* GaAl4N5 [I4/m]: DD-r2SCANH theoretical bandgap 5.5 eV
* UCu2P2 [P-3m1], +0.75% biaxial strain in the (10-10) plane: HSE06 hybrid DFT theoretical bandgap 0.0 eV
* CClN [I4mm], at 4 GPa: HLE17 theoretical bandgap 5.6 eV
* Ru4Ni5 [I4/mmm]: r2SCAN+rVV10 theoretical bandgap 0.0 eV
* La3Cu7Pd2 [R-3m]: DFT-LDA theoretical bandgap 0.0 eV
* MgGeF6 (magnesium hexafluorogermanate) [P-31c], on the lattice of MgTiF6: MN12-SX theoretical bandgap 8.3 eV
* TiAlO3 [Pnma]: mTASK theoretical bandgap 0.5 eV
* C8H9NS [P-1]: HISS theoretical bandgap 3.6 eV
* HfTiMo2O10 [P-1]: HSE06 hybrid DFT theoretical bandgap 3.8 eV
* Ti2NbCu12 [I4/m]: PBEsol+DMFT theoretical bandgap 0.0 eV
* Pt6GaGe [I-42m], +0.8% biaxial strain in the (001) plane: HISS+SOC theoretical bandgap 0.0 eV
* CoAg [R-3m], -0.8% biaxial strain in the (0001) plane: PBEsol+DMFT theoretical bandgap 0.0 eV
* Ru2Ir9Co [P4/mmm], +2.4% biaxial strain in the (001) plane, other dimensions held: DFT (PBEsol) theoretical bandgap 0.0 eV
* ZrPtSi [Pnma], +3.6% uniaxial strain along [100]: r2SCAN meta-GGA theoretical bandgap 0.0 eV
* CsNa2As [Fm-3m]: HSEsol theoretical bandgap 1.3 eV
* C8H20Cu2I2N4S4 [P-1], +0.75% biaxial strain in the (010) plane: DSH+SOC theoretical bandgap 4.9 eV
* GaAlN2 [P63mc]: HSE06+D3(BJ) theoretical bandgap 3.9 eV
* GeH4 (germane) [C2/c]: MVS theoretical bandgap 1.6 eV
* KIn3As2Se2 [P-4m2]: DFT (PBEsol) theoretical bandgap 0.2 eV
* MgCdHg2Se4 [I-42m], +3% biaxial strain in the (110) plane: HSE12s theoretical bandgap 0.9 eV
* CoPdB2 [Pmc2_1], on the lattice of CoNiB2: AM05 theoretical bandgap 0.0 eV
* alpha-tungsten(VI) oxide [P4/ncc], +1.5% uniaxial strain along [001]: vdW-DF3-opt1 theoretical bandgap 1.2 eV [experimental value: unstrained WO3 (phase not stated): band gap 2.6 eV (direct)]
* C4H10Cl2N6O4Zn [P2_1/c]: DD-RSH-CAM theoretical bandgap 8.8 eV
* C20H16Cl4Cu4N4 [P-1]: r2SCAN+rVV10 theoretical bandgap 1.3 eV
* C3ClN [P21/m], at 1.5 GPa: DSH theoretical bandgap 6.3 eV
* Pb4SnSTe2Se2 [C2/m]: HSE06 hybrid DFT theoretical bandgap 0.7 eV
* Sr3NiN2O [P4/mmm], -0.75% biaxial strain in the (001) plane: EV93 theoretical bandgap 0.5 eV
* Nb2AlW12 [I4/m], +3% shear strain between [110] and [001]: r2SCAN meta-GGA theoretical bandgap 0.0 eV
* Pb2MgSi2O7 [P-42_1m]: HSE06 hybrid DFT theoretical bandgap 4.1 eV
* SrAuZn2Ga [I4mm]: rSCAN theoretical bandgap 0.0 eV
* Y4Hf3Ti3O18 [Cm]: GW (G0W0 from r2SCAN) theoretical bandgap 4.4 eV
* Ca4Ir2TiPtN4 [Fmmm]: DFT (PBEsol) theoretical bandgap 0.0 eV